First-principles data

Calculations on Al₁₂Ca₂Pd₇ (P6̄) with r2SCAN yield an absorption cross section per unit volume of a small sphere in water from 400 to 700 nm of 18 μm²/μm³ and an absorption cross section per unit volume of a small sphere in water from 700 to 1350 nm of 4.6 μm²/μm³.
With r2SCAN+rVV10, we obtain for CoI₁₂Y₇ (R3̄) an energy separation between the two highest valence bands of 0.00 eV.
With r2SCAN, we obtain for Al₄LaRh (Cmcm) an enthalpy of formation of -0.70 eV atom⁻¹.
With r2SCAN+rVV10, we obtain for As₄La₈P₃S (R3̄m) an Im ε_inter at ħω = 3 eV of 7.6 and an Im ε_inter at ħω = 5 eV of 7.4.
Calculations on NpSb₂Te₆Tl₃ (C2/m) with HSE06 yield a theoretical minimum direct energy gap of 1.13 eV.
Calculations on SrCrRuP2 (I-4m2) with r2SCAN yield a Vzz(Sr) of -3.56 ×10²¹ V/m², an asymmetry parameter of the electric field gradient at Sr of 0.00, a Sr NQCC (absolute value) of 26.2 MHz, a highest Sr NQR frequency of 4.37 MHz, a Vzz(Cr) of 3.36 ×10²¹ V/m² and an asymmetry parameter of the electric field gradient at Cr of 0.00.
Calculations on GaMg₃Y₃Zn₂ (P6̄2m) with r2SCAN yield a mean atomic volume of 22.7 Å³/atom.
Calculations on Ba₂MnP₂ (Ibam) with r2SCAN+rVV10 yield a n(Ba 5p) per atom summed over filled states of 6.0, a normalized first moment of the occupied Ba 5p projected density of states about the VBM of -13.23 eV, a n(Mn 3d) per atom summed over filled states of 5.5, a normalized first moment of the occupied Mn 3d projected density of states about the VBM of -2.55 eV, a n(P 3p) per atom summed over filled states of 4.8 and a normalized first moment of the occupied P 3p projected density of states about the VBM of -1.67 eV.
Calculations on C₂₁H₁₄N₄ (P1̄) with r2SCAN+rVV10 shifted to the HSE06 gap yield a direct absorption edge (α = 1 μm⁻¹) of 4.35 eV, a theoretical optical absorption onset relative to Eg of 0.07 eV, a direct absorption edge (α = 10 μm⁻¹) of 4.43 eV, a 589 nm absorption coefficient due to k-conserving transitions of 0.00 per μm and a theoretical maximum power conversion efficiency of a 0.5 μm thick solar cell from direct absorption of 0.0 %.
Calculations on Mo₂O₂₃P₄Si₄ (P1̄) with r2SCAN+U yield a ⟨q_Bader⟩(Mo) of 2.73 e, a ⟨q_Bader⟩(Si) of 3.38 e, a ⟨q_Bader⟩(P) of 3.92 e and a ⟨q_Bader⟩(O) of -1.51 e.
With r2SCAN+rVV10, we obtain for AmCl₆Fr (R3̄m) a n(Am 6d) per atom summed over filled states of 2.3, a n(Am 5f) per atom summed over filled states of 6.0, a normalized first moment of the occupied Am 5f projected density of states about the VBM of -1.29 eV, a n(Cl 3p) per atom summed over filled states of 5.3 and a normalized first moment of the occupied Cl 3p projected density of states about the VBM of -1.44 eV.
Calculations on Cl₂Cs₂N₂O₆Pb (I4₁/amd) with r2SCAN + SOC yield a r²SCAN bandgap including SOC of 2.54 eV.